Simulation summary

Calculations on GaIr3MnTa2Ge2 (P3m1) with r2SCAN yield a calculated band gap of 0.0 eV.

With r²SCAN+U, we obtain for Fe3K4BO8 (Cc) a calculated band gap of 2.9 eV.

Calculations on CrTeI (I41md) with HSE06 yield a calculated band gap of 0.9 eV.

With HSE06, we obtain for KSrGeNbO6 (P63/mmc) a calculated band gap of 3.5 eV.

With HSE06, we obtain for La3InO6 (R-3) a calculated band gap of 5.0 eV.

With r²SCAN+U, we obtain for Cu3MgSi4O12 (Pmma) a calculated band gap of 2.8 eV.

With r²SCAN+rVV10, we obtain for Sn2GeAs4 (P3m1) a calculated band gap of 0.0 eV.

With HSE06, we obtain for BaCrSb (barium chromium antimonide) (P4/nmm) a calculated band gap of 0.1 eV.

With r2SCAN, we obtain for In4WO5 (C2/m) a calculated band gap of 0.0 eV.

Calculations on Ba2Bi2O7 (Imma) with HSE06 yield a calculated band gap of 1.5 eV.

Calculations on Tl3In2O10H5 (Pnma) with HSE06 yield a calculated band gap of 2.1 eV.

Calculations on WBO4 (I41/amd) with HSE06 yield a calculated band gap of 1.9 eV.

With r2SCAN, we obtain for Zr2Nb4Mn7 (R-3m) a calculated band gap of 0.0 eV.

With r²SCAN+U, we obtain for MnCo2SiO6 (Pna21) a calculated band gap of 1.6 eV.

Calculations on In8FeMn3Cu4O20 (Pm) with r²SCAN+U yield a calculated band gap of 1.3 eV.

With HSE06, we obtain for ordered In0.5Al1.5O3 (Pnma) a calculated band gap of 4.9 eV.

With r2SCAN, we obtain for Al2O8P2 (Imm2) a calculated band gap of 5.7 eV. Measurements on Al2O8P2 (phase not stated) find an optical gap of 8.1 eV.

Calculations on ordered Ge0.4Si0.6Se (Pnma) with r²SCAN+rVV10 yield a calculated band gap of 0.5 eV.

With HSE06, we obtain for Sr4Sb2O9 (P21/c) a calculated band gap of 3.8 eV.

With HSE06, we obtain for BaYNiO4 (C2/m) a calculated band gap of 2.3 eV.

With r2SCAN, we obtain for h-magnesium oxide a calculated band gap of 4.1 eV. In experiments on MgO (Fm-3m), the band gap is 8.0 eV (probably optical gap).

Calculations on AlGe4 (aluminum germanide) (R-3m) with r2SCAN yield a calculated band gap of 0.0 eV.

Calculations on Ta2O2N (P3) with r2SCAN yield a calculated band gap of 0.0 eV.

Calculations on Th4AuBi2As (thorium gold bismuth arsenide) (P4/mmm) with HSE06 yield a calculated band gap of 0.0 eV.

With r²SCAN+rVV10, we obtain for Y2Mg3P4 (yttrium magnesium phosphide) (P-3m1) a calculated band gap of 0.8 eV.

With r2SCAN, we obtain for Ti4RuGe (titanium ruthenium germanide) (P-3m1) a calculated band gap of 0.0 eV.

With r²SCAN+rVV10, we obtain for Mg2OF2 (R-3m) a calculated band gap of 6.0 eV.

With r²SCAN+rVV10, we obtain for AgSbTe (P-1) a calculated band gap of 0.0 eV.

Calculations on CaSc2S4 (calcium scandium sulfide) (Pnma) with HSE06 yield a calculated band gap of 2.3 eV.

With r2SCAN, we obtain for lutetium tellurate (C2/c) (nonmagnetic calculation) a calculated band gap of 1.5 eV.

With r²SCAN+U, we obtain for KMgMnF6 (potassium magnesium manganese fluoride) (Cccm) a calculated band gap of 1.5 eV.

Calculations on PdZrF8 (Cm) with r²SCAN+rVV10 yield a calculated band gap of 0.0 eV.